{"compound": "SrRh2O4", "space_group": "Pmmn", "method": "r2SCAN", "convex hull distance ΔE_hull [meV/atom]": 5, "cohesive energy of the solid [eV atom⁻¹]": 5.03, "density ρ [g cm⁻³]": 6.33}
{"compound": "K3CdZn2F9", "space_group": "P-3m1", "method": "r2SCAN", "enthalpy of formation [eV atom⁻¹]": -2.78}
{"compound": "Ba2IrO5", "space_group": "Pnma", "method": "r2SCAN", "mean Bader basin volume V_Bader of Ba [Å³]": 22.5, "mean Bader basin volume V_Bader of Ir [Å³]": 10.5, "mean Bader basin volume V_Bader of O [Å³]": 13.0}
{"compound": "MgScGaO4", "space_group": "Imma", "method": "HSE06", "theoretical E_gap [eV]": 4.78}